Calculated properties

Q: What does r²SCAN ΔSCF on r²SCAN+rVV10 geometries give for a Cl atom (in Cl4Si2; bonded to Si; one of 4 alike) of reacted Si2Cl6 (split into Cl4Si2 (on O) and 2 × Cl (on Hf)) on bare monoclinic-phase HfO2 (001) substrate (coverage 0.95 per nm²) (remark: not checked against measurements; the surface is metastable, as it has a lower form; other products may be lower)?
A: The E_B(Cl 2p3/2) − E_B(Cl 2p3/2, Cl bonded to Si in Si2Cl6 gas) is -1.87 eV, the initial-state contribution to the chlorine 2p3/2 chemical shift from chlorine bonded to silicon in Si2Cl6 vapour is -1.03 eV and the core-hole screening part of the Cl 2p3/2 CLS relative to Cl bonded to Si in an isolated Si2Cl6 molecule is -0.84 eV.